DFT results

At the r2SCAN+rVV10 level, one lead atom on free-standing monolayer 1H-WS$_{2}$ with one tungsten vacancy (remark: this method missed its lab check) shows a binding energy at the global-minimum site with respect to the free atom, positive if bound of 3.63 eV, a saddle-point energy for passing through, measured from the free-atom limit of -1.94 eV, an adsorption energy at the most stable site relative to bulk Pb, negative if more stable than the bulk of -0.53 eV, an E$_{f}$ of the penetration transition state (μ_Pb = bulk Pb) of 1.16 eV, a most favorable site energy, adatom on the perfect sheet as reference of -2.68 eV and an energy difference between the penetration transition state and an adatom on the pristine sheet, positive if the transition state is higher of -0.99 eV.

According to rev-vdW-DF2 on r2SCAN+rVV10 geometries, Au adatom on free-standing 1L 1H-WSe$_{2}$ with one top-face Se atom exchanged for O (remark: the same calculation in r2SCAN+rVV10 missed its lab check) has a binding energy at the global-minimum site with respect to the free atom, positive if bound of 0.82 eV, a saddle-point energy for passing through, measured from the free-atom limit of 3.45 eV, a most favorable site energy, adatom on the perfect sheet as reference of 0.04 eV and an energy difference between the penetration transition state and an adatom on the pristine sheet, positive if the transition state is higher of 4.31 eV.